First-principles data

With r²SCAN, we obtain for Cr3N2 (space group R-3c) a density of states within about 0.2 eV of the Fermi level of 0.928 states/eV per atom. With GGA-PBEsol, we obtain for the (100) facet of tetragonal SrZnIn₂Sn (space group I4mm, No. 107) (t_film = 9.5 Å) a density of states within about 0.2 eV of the Fermi level of 0.481 states/eV per atom.